Computed values

| Compound | Case | Theory | Remark | Result |
|---|---|---|---|---|
| subsurface interstitial F under the Co/Si-terminated CoSi2(110) surface | the most weakly bound atom of an adsorbed layer of 9.9 F atoms/nm² (8 per cell), with the others left on the surface, most stable site up to 2.15 Å deep | rev-vdW-DF2 | the layer reconstructs the surface, and other reconstructions may be lower | vertical position of F above the clean surface's outermost atoms -2.29 Å; nearest-neighbor F–Si distance 1.79 Å; nearest-neighbor F–Co distance 1.98 Å; shortest distance from this fluorine atom to another fluorine atom of the layer 4.37 Å; net charge on fluorine (Bader partitioning) -0.94 e |
| F in-diffusion saddle point at the (111)-oriented Ir surface | the most weakly bound atom of an adsorbed layer of 5.2 F atoms/nm² (3 per cell), with the others left on the surface, between its most stable site on the surface and that 2.15 to 4.3 Å deep | rev-vdW-DF2 | the saddle leads to a state with a displaced host atom; the saddle leads to a state with another adatom moved | vertical position of F above the clean surface's outermost atoms -3.37 Å; nearest-neighbor F–Ir distance 2.02 Å; shortest distance from this fluorine atom to another fluorine atom of the layer 6.08 Å; net charge on fluorine (Bader partitioning) -0.63 e |
| atomic F on the Pd(111) surface | the most weakly bound atom of an adsorbed layer of 5.0 F atoms/nm² (3 per cell), with the others left on the surface, most stable site | rev-vdW-DF2 | - | vertical position of F above the clean surface's outermost atoms 1.53 Å; nearest-neighbor F–Pd distance 2.25 Å; shortest distance from this fluorine atom to another fluorine atom of the layer 4.79 Å; net charge on fluorine (Bader partitioning) -0.58 e |
| atomic F on the Ru/Si-terminated CsCl-type RuSi(110) surface | the most weakly bound atom of an adsorbed layer of 5.5 F atoms/nm² (4 per cell), with the others left on the surface, most stable site | rev-vdW-DF2 | metastable, as a structure with another adatom moved lies lower | vertical position of F above the clean surface's outermost atoms 2.07 Å; nearest-neighbor F–Si distance 1.65 Å; shortest distance from this fluorine atom to another fluorine atom of the layer 3.28 Å; net charge on fluorine (Bader partitioning) -0.83 e |